{"formula": "Cu₃Zn (0001) surface", "sg": "P6₃/mmc, #194", "case": "t_film = 8.4 Å", "xc": "r2SCAN meta-GGA", "work function [eV]": 4.87}
{"formula": "Mn₃Co₇", "sg": "P4/mmm, #123", "xc": "HSE06 hybrid DFT", "remark": "not the ground state; doubtful", "net magnetic moment [μB per atom]": 2.38}
{"formula": "Sr₂Pt₃Zn₆ (101̄0) surface", "sg": "P6̄2m, #189", "case": "t_film = 20.0 Å", "xc": "r2SCAN+SOC", "density of states within about 0.2 eV of the Fermi level [states/eV per atom]": 0.365}
{"formula": "ordered Ba₀.₅Sr₀.₅Te (101̄0) surface", "sg": "R3̄m, #166", "case": "t_film = 8.3 Å", "xc": "HSE06 hybrid DFT", "electron affinity [eV]": 2.92}
{"formula": "Hf₆AgSb₂ (101̄0) surface", "sg": "P6̄2m, #189", "case": "t_film = 13.3 Å", "xc": "HSE12s", "remark": "doubtful: it includes the strain energy of another functional's geometry", "surface energy [J/m²]": 1.78}
{"formula": "C40 VSi2", "sg": "P6422", "case": "(11-20) surface, 5.3 Å film", "experiment": "VSi2 (P6222): work function = 3.2 eV (298 K)", "xc": "DFT (PBEsol)", "work function [eV]": 4.38}
{"formula": "ZrSe₃", "sg": "P2₁/m, #11", "case": "2D sheet, 1-layer", "xc": "r2SCAN+D3(BJ)", "formation energy [eV per atom]": -1.19}
{"formula": "bcc Au", "xc": "rev-vdW-DF2", "density of states within about 0.4 eV of the Fermi level [states/eV per atom]": 0.283}
{"formula": "LaNiGe₃", "sg": "I4mm, #107", "case": "Si substitutional on Ge (5-fold site), substituted fraction x = 1/15", "xc": "r2SCAN meta-GGA", "density of states within about 0.4 eV of the Fermi level [states/eV per atom]": 0.250}
{"formula": "Y₄CN (110) surface", "sg": "Imma, #74", "case": "t_film = 10.0 Å", "xc": "DFT (PBEsol)", "density of states within about 0.2 eV of the Fermi level [states/eV per atom]": 0.898}
{"formula": "CoSb2-type IrN₂ (001) surface", "case": "t_film = 6.9 Å", "xc": "SCAN", "work function [eV]": 4.73}
{"formula": "In3Ga5Se6S2", "sg": "Pm", "xc": "r2SCAN+D3(BJ)-ATM", "calculated widest gap near the Fermi level [eV]": 1.192, "calculated gap between filled and empty levels [eV]": 1.192}
{"formula": "Hf₂CrN₃", "sg": "Immm, #71", "xc": "HSE06 hybrid DFT", "net magnetic moment [μB per atom]": 0.48}
{"formula": "ScZr4N4", "sg": "I4/m", "case": "In substituting for Sc, 1 in 4", "xc": "HSE06 hybrid DFT", "substitution energy [eV]": 4.33}
{"formula": "AgPbSeF (100) surface", "sg": "P4/nmm, #129", "case": "t_film = 4.1 Å", "xc": "r2SCAN meta-GGA", "surface energy [J/m²]": 0.38}
{"formula": "MgNi2As", "sg": "Cmcm", "xc": "DFT (PBEsol)", "formation energy [eV per atom]": -0.35}
{"formula": "Ca₂Ir₄Ga₃Sn", "sg": "P4̄m2, #115", "xc": "TM", "density of states within about 0.4 eV of the Fermi level [states/eV per atom]": 0.421}
{"formula": "CaScCu₂Ga₂ (112̄0) surface", "sg": "P3̄m1, #164", "case": "t_film = 6.4 Å", "xc": "HSE06 hybrid DFT", "density of states within about 0.2 eV of the Fermi level [states/eV per atom]": 0.530}
{"formula": "KOsOCl₄", "sg": "P1̄, #2", "xc": "DFT-LDA", "net magnetic moment [μB per atom]": 0.00}
{"formula": "HfTiMoPd", "sg": "P4mm, #99", "xc": "PET-OMAD-S (machine-learned potential)", "bulk modulus [GPa]": 154}
{"formula": "ordered RbI₁.₇₅Cl₀.₂₅", "sg": "Amm2, #38", "xc": "DFT-LDA", "remark": "doubtful", "hole mass (harmonic mean over directions) [m_e]": 0.790}
{"formula": "ordered NaCl₀.₈Br₀.₂ (110) surface", "sg": "C2/m, #12", "case": "t_film = 11.4 Å", "xc": "HISS", "electron affinity [eV]": 1.64}
{"formula": "MgMnHfSe₄", "sg": "Imma, #74", "case": "neutral Hf-on-Mn antisite defect, 28-atom simulation cell", "xc": "DFT (PBEsol)", "density of states within about 0.4 eV of the Fermi level [states/eV per atom]": 0.313, "spin polarisation near the Fermi level [%]": -9.46, "net spin moment of the cell [μB]": 4.87, "largest spin moment on one atom [μB]": 4.238}
{"formula": "FeCoPtNi (112̄0) surface", "sg": "R3m, #160", "case": "t_film = 7.8 Å", "xc": "HSE06 hybrid DFT", "remark": "doubtful: the run may have ended in a false, metastable or unconverged electronic or spin state", "net magnetic moment [μB per atom]": 1.58}